amorphous phase of In-Ga-Zn-O with 4:2:3 cation stoichiometry, Zn atom (bonded to 4 O at 1.89 to 2.03 Å), non-defective cell, melt-quench realization 3 by r2SCAN with semicore states (remark: such values missed their lab check; a learned potential made the glass) -> quadrupole coupling C_Q of ⁶⁷Zn 15.4 MHz
Ru(0001) (clean surface), HfCl4 adsorbed on a full inhibitor layer of acetic acid (bound by AcOH → C2H3O2* + ½ H2; 7.6 per nm²), in-plane cell area 1.57 nm², pressure of the gas 10 Pa by transition-state theory on rev-vdW-DF2//r2SCAN+rVV10 (remark: not checked against measurements; with estimated vibrations) -> log10 of the equilibrium fractional coverage by the intact molecule, ignoring reactions (250 °C) -10.5
the gas-phase dissociation SiMe2(NCO) → SiMe(NCO) + CH3 by CCSD(T)//ωB97X-D3(BJ) (remark: not checked against measurements) -> bond dissociation energy at 0 K 2.37 eV
clean (010) facet of β-Ga2O3, reaction Ga(OCH3)* + CH3OH(g) → Ga(OCH3)2* + H* (on O) at a top Ga atom (originally bonded to 3 O), cell area 1.37 nm² by r2SCAN+rVV10 (remark: not checked against measurements; the surface is metastable, as it has a lower form) -> reaction energy of the ligand's uptake -2.78 eV
polar orthorhombic (Pca21) ZrO2 with Sc on 6.25% of the cation sites and Mo on 3.12% of the cation sites, stress-free, one quasi-random Zr29Sc2MoO64 cell by DFT-PBEsol -> mean static permittivity (at fixed strain) 27.7, static permittivity along the long axis a (at fixed strain) 23.1, static permittivity along b (at fixed strain) 30.2, static permittivity along the polar axis c (at fixed strain) 29.8
amorphous-state AlF3, reaction Al* + 3 F* + 2 H(Me2amd)(g) → Al vacancy + AlF(Me2amd)2(g) + 2 HF(g) (Me2amd = N,N'-dimethylacetamidinate) at a top Al atom (originally bonded to 5 F), cell area 1.39 nm² by rev-vdW-DF2//r2SCAN+rVV10 (remark: r2SCAN+rVV10 missed its lab check on which materials etch; one site of one small amorphous model) -> overall reaction energy per atom removed 3.93 eV
GeCl4 + AlH3 → GeHCl3 + AlH2Cl TS (ligand exchange, gas phase), S = 0 pathway by ωB97X-D3(BJ) -> Ge-Cl distance (breaking bond) 2.20 Å, Ge-Cl Mayer bond order (breaking bond) 0.82, Al-H distance (breaking bond) 1.61 Å, Al-H Mayer bond order (breaking bond) 0.72, Ge-H distance (forming bond) 2.21 Å, Ge-H Mayer bond order (forming bond) 0.22
the gas-phase dissociative electron attachment e⁻ + Nb(NtBu)H2 → Nb(NtBu)H⁻ + H by ωB97M-V//ωB97X-D3(BJ) (remark: not checked against measurements; a ground state's spin is unsure) -> thermochemical threshold energy at 0 K 2.20 eV
(benzene)(1,3-cyclohexadiene)ruthenium adsorbed on amorphous HfO2 with 6.7 OH per nm², intact molecule, surface coverage 0.84 nm^-2 by RPBE-D3//r2SCAN+rVV10 (remark: not checked against measurements; one small patch, and a learned potential made the glass) -> adsorption energy (negative if bound) -1.30 eV
hydroxylated α-Al2O3(0001), with 15.3 bridging OH per nm², Cl atom (bonded to Al; accepting 2 H bonds from O; one of 2 alike) of intact adsorbed AlMeCl2, coverage 0.73 per nm² by r2SCAN ΔSCF on r2SCAN+rVV10 geometries (remark: not checked against measurements) -> core-level Cl 2p3/2 binding-energy shift (relative to Cl bonded to Al in gaseous AlMeCl2) -2.48 eV, initial-state part of the Cl 2p3/2 shift (relative to Cl bonded to Al in gaseous AlMeCl2) -1.50 eV, final-state (screening) part of the Cl 2p3/2 shift (relative to Cl bonded to Al in gaseous AlMeCl2) -0.98 eV
wurtzite GaN co-doped with Mg (8.33% of cation sites) and Ti (8.33% of cation sites), (0001) film, in-plane biaxial strain 0%, a single quasi-random Ga40Mg4Ti4N48 configuration by DFT-PBEsol (remark: not checked against measurements) -> longitudinal sound speed along c at open circuit 7.66 km/s
polar o-HfO2 with 6.25% of the cations replaced by Y, placed by filling adjacent cation planes normal to its b axis in turn, and 1.56% of the O sites vacant for compensation, no applied stress or strain, modeled with a Hf30Y2O63 cell by r2SCAN+rVV10 -> volume per cation site 33.46 Å³, mean polar displacement of the anions from their fluorite sites 0.275 Å
WSi2 (tungsten disilicide) (space group I4/mmm, tetragonal), free-standing [001] NW (diameter 1.03 nm), modeled as a periodic W16Si32 cell of 48 atoms by PBEsol on rescaled r2SCAN geometries -> density of states at the Fermi level 0.395 states/(eV atom)
GeH4 on the bare (110) surface of rutile SnO2, intact molecule, surface coverage 0.78 nm^-2 by rev-vdW-DF2//r2SCAN+rVV10 (remark: not checked against measurements; depends on the slab's thickness; at best metastable, as a reacted form is lower in r2SCAN+rVV10) -> adsorption energy (negative if bound) -0.53 eV
gas-phase oxygen transfer Ir(MeCp) + N2O → IrO(MeCp) + N2 by PW6B95-D3(BJ)//ωB97X-D3(BJ) (remark: the same calculation in ωB97M-V missed its lab check on transition metals' reaction enthalpies; strong spin-orbit coupling is left out) -> reaction enthalpy at 298 K -469.5 kJ/mol
a-SiO2 with a surface OH coverage of 4.1 per nm², HfCl4 adsorbed on a full inhibitor layer of acetic acid (bound by AcOH + OH* → C2H3O2* + H2O; 3.4 per nm²), less one molecule per cell,, supercell area of 1.45 nm² by r2SCAN+rVV10 (remark: not checked against measurements; one patch of a glass that a learned potential made; the slab has a lower form) -> molecular adsorption energy (negative if bound) -1.27 eV
the reaction MoCl5* → MoCl4* + Cl* on Mo(110) precovered with 3.6 C2H5 per nm², 1.12 nm² cell by harmonic transition-state theory on r2SCAN+rVV10//rev-vdW-DF2 (remark: the same calculation in rev-vdW-DF2 missed its lab check on clean surfaces' barriers; the layer rearranges into a higher form than its reference, and a lower one may exist; it may split as it lands; only an estimate, as no saddle converged; may be too fast, as any rise to the separated fragments isn't counted; further bonds break past the saddle) -> log10 of the forward rate constant in s⁻¹ (200 °C) 10.8, log10 of the forward rate constant in s⁻¹ (300 °C) 11.0, log10 of the forward rate constant in s⁻¹ (400 °C) 11.2
baddeleyite (zirconium dioxide), Vac_Zr, minimum-energy configuration at every charge state by DFT-HSE06 (remark: not checked against measurements) -> change in formation energy at a hydrostatic volume change of -1.5% (charge -4, Fermi level at the valence band top) 166 meV, change in formation energy at a hydrostatic volume change of +1.5% (charge -4, Fermi level at the valence band top) -138 meV, change in formation energy at -2% biaxial strain in the (001) plane (charge -4, Fermi level at the valence band top) 680 meV, change in formation energy at +2% biaxial strain in the (001) plane (charge -4, Fermi level at the valence band top) -605 meV, change in formation energy at -1% strain under uniaxial stress along [100] (charge -4, Fermi level at the valence band top) 178 meV, change in formation energy at +1% strain under uniaxial stress along [100] (charge -4, Fermi level at the valence band top) -189 meV
perovskite LaScO3, (111) film at -2% biaxial strain, space group P21/c, pseudocubic axes a ≤ b ≤ c by DFT-PBEsol (remark: the same calculation in PBEsol on the r2SCAN+rVV10 structure missed its lab check) -> optical permittivity along a 4.99, optical permittivity along b 5.15, optical permittivity along c 5.15
electron-induced dipolar dissociation of gaseous TaCl(OH) into TaCl⁺ and OH⁻ by ωB97M-V//ωB97X-D3(BJ) (remark: not checked against measurements; a ground state's spin is unsure) -> thermochemical threshold energy at 0 K 11.32 eV
Na at an Cu site in a-Cu50Ta50, avg. over sites by PBEsol on r2SCAN geometries (remark: not checked against measurements; a learned potential made the glass; only 2 sites gave a value; sites were chosen for an easy hop of the host's atom) -> binding energy to a neighbouring Cu vacancy (positive if they attract) 0.40 eV
amorphous phase of In-Ga-Zn-O with 2:2:1 cation stoichiometry, In atom (bonded to 5 O at 2.02 to 2.27 Å) (the higher in coupling of 2 such), non-defective cell, melt-quench realization 4 by r2SCAN with semicore states (remark: such values missed their lab check, which had only other elements; a learned potential made the glass) -> quadrupole coupling C_Q of ¹¹⁵In 313 MHz
amorphous In-Ga-Zn oxide (In:Ga:Zn = 1:1:2), O atom (bonded to 1 In, 1 Ga and 2 Zn; 3.26 Å from the defect) at interstitial H (charge -1; as H on metal; nearest metals Zn at 1.5 Å, In at 2.0 Å, In at 3.3 Å, Zn at 3.6 Å and In at 3.7 Å) by HSE06 on r2SCAN geometries (remark: such values missed their lab check; a learned potential made the glass; usually not the lowest form at this charge; includes a lasting rearrangement of the glass) -> quadrupole coupling C_Q of ¹⁷O 2.48 MHz
gaseous NbO2F, name: fluorodioxoniobium by CCSD(T)//ωB97X-D3(BJ) (remark: not checked against measurements) -> vertical ionization energy 11.20 eV, adiabatic ionization energy 10.86 eV, vertical electron affinity 2.12 eV, adiabatic electron affinity 2.31 eV, anion vertical detachment energy 2.36 eV